Computed values

trigonal La3AgAl3Ge2 [P31m, #157], v_Ge^0 center, 27-atom host supercell, chemical potentials taken from the elemental phases by HSE06 (remark: doubtful: it includes the strain energy of another functional's geometry) => energy of formation 1.93 eV
monoclinic La2NiZnO6 [C2/m, #12], H_i^0 center, 40-atom host supercell, chemical potentials taken from the elemental phases by HSE06 (remark: doubtful: it includes the strain energy of another functional's geometry) => energy of formation -0.42 eV
GeS, v_Ge^0 center in a sheet, supercell size: 32 atoms, chemical potential limit: Ge-rich by r2SCAN => energy of formation 2.02 eV
SrTiF5 [C2/c], neutral Ti vacancy, 28-atom cell, from the pure elements by r2SCAN+rVV10 => energy of formation 5.03 eV
cubic HfTaFe4 [F-43m, #216], v_Hf^0 center, 24-atom host supercell, chemical potentials taken from the elemental phases by PBEsol => energy of formation 3.51 eV
orthorhombic Sc14HfTi [Amm2, #38], Hf_i^0 center, 32-atom host supercell, chemical potentials taken from the elemental phases by optB88-vdW (remark: doubtful: it includes the strain energy of another functional's geometry) => energy of formation 1.55 eV
hexagonal Sr2Au2PAs [P-6m2, #187], v_Au^0 center (next to 3 As), 24-atom host supercell, chemical potentials taken from the elemental phases by LDA (remark: doubtful: it includes the strain energy of another functional's geometry) => energy of formation 0.79 eV
SrNi2Si [Pmmn], neutral Si-on-Ni antisite, 32-atom cell, from the pure elements by PET-OMat-S (machine-learned potential) => energy of formation 0.00 eV
WMoS2Te2, v_S^0 center (next to 2 Mo and 1 W) in a sheet, 36-atom host supercell, chemical potentials taken from the elemental phases by r2SCAN => energy of formation 3.47 eV
orthorhombic SnGe8Si3 [Pmm2, #25], v_Si^0 center (site 2 of 3), 24-atom host supercell, chemical potentials taken from the elemental phases by SCAN => energy of formation 2.96 eV
Hf2Zr2TaSe10 [P-3m1], neutral Hf interstitial, 45-atom cell, from the pure elements by SG4 (remark: doubtful: it includes the strain energy of another functional's geometry) => energy of formation -1.07 eV
Ag5InSn [P4/mmm], neutral Sn vacancy, 28-atom cell, from the pure elements by HSE06 (remark: doubtful: it includes the strain energy of another functional's geometry) => energy of formation 0.75 eV
cubic Sc2PtPd [Fm-3m, #225], Pd_Pt^0 center, 32-atom host supercell, chemical potentials taken from the elemental phases by LDA (remark: doubtful: it includes the strain energy of another functional's geometry) => energy of formation 0.72 eV
monoclinic K2HSBr [P21/m, #11], Ne_i^0 center, 40-atom host supercell, chemical potentials taken from the elemental phases by PET-MAD-S 1.6 (machine-learned potential) => energy of formation 0.58 eV
triclinic Ti2Nb8Ge3Si3 [P1, #1], Ge_Nb^0 center (site 2 of 4), 32-atom host supercell, chemical potentials taken from the elemental phases by PBEsol => energy of formation 1.77 eV
cubic BaY2O4 [Fd-3m, #227], Y_i^0 center, 28-atom host supercell, chemical potentials taken from the elemental phases by r2SCAN+D3(BJ) (remark: doubtful: the cell, or its vacuum, may be too small for this result) => energy of formation 3.01 eV
rhombohedral Pd5Sn [R32, #155], Sn_Pd^0 center (next to 10 Pd and 2 Sn), supercell size: 24 atoms, chemical potential limit: Sn-rich by PET-MAD-S 1.6 (machine-learned potential) => energy of formation -1.13 eV
orthorhombic Cd4SSe3 [Amm2, #38], Se_S^0 center, 32-atom host supercell, chemical potentials taken from the elemental phases by PET-MAD-S 1.6 (machine-learned potential) => energy of formation 0.09 eV
trigonal Sr2MgS3 [P-3m1, #164], Li_i^0 center, 24-atom host supercell, chemical potentials taken from the elemental phases by r2SCAN => energy of formation 1.72 eV
Zr3Ta2Ti3Si8 [Pm], neutral Zr vacancy (site 2 of 3), 32-atom cell, from the pure elements by HSE06 (remark: doubtful: it includes the strain energy of another functional's geometry) => energy of formation 3.42 eV
cubic Ti6Ga2O [Fm-3m, #225], O_i^0 center, 36-atom host supercell, chemical potentials taken from the elemental phases by AM05 (remark: doubtful: it includes the strain energy of another functional's geometry) => energy of formation -3.33 eV
orthorhombic TiTaMo4 [Cmmm, #65], v_Mo^0 center (site 2 of 2), 36-atom host supercell, chemical potentials taken from the elemental phases by r2SCAN => energy of formation 3.83 eV
triclinic Sb6S2Se2Te5 [P-1, #2], Sb_Se^0 center, 30-atom host supercell, chemical potentials taken from the elemental phases by rVV10 => energy of formation 1.15 eV
tetragonal Ti4CuAl [P4/mmm, #123], v_Cu^0 center, 24-atom host supercell, chemical potentials taken from the elemental phases by r2SCAN => energy of formation 1.55 eV